clean (110) surface of RuAl, surface Ru atom (bonded to 6 Al and 4 Ru, and to N of the adsorbate; 0.1 Å above the adsorbate-free surface's top heavy atom) beside intact adsorbed aniline, 1.00 nm⁻² coverage
functional: r2SCAN+rVV10
distance from Ru to its nearest bonded Al neighbour: 2.54 Å
maximum Ru–Al bond length: 2.64 Å
shortest Ru-Ru bond distance: 2.96 Å
max. Ru-Ru bond distance: 3.04 Å
ruthenium–nitrogen bond distance to the adsorbate: 2.25 Å